First-principles data

Calculations on the gas-phase reaction Fe(nacnac)3 → Fe(nacnac)2 + nacnac (nacnac: N,N'-dimethyl-2,4-pentanediiminato) with PBE0-D3(BJ) (remark: a ground state's spin is unsure) yield a length of the Fe-N bond to the dissociating ligand before dissociation of 2.047 Å, a Wiberg-Mayer bond order to the leaving group (total) of 0.77, a QTAIM charge of the leaving ligand in the reactant of -0.54 e and a De (frozen fragment geometries) of 325 kJ/mol.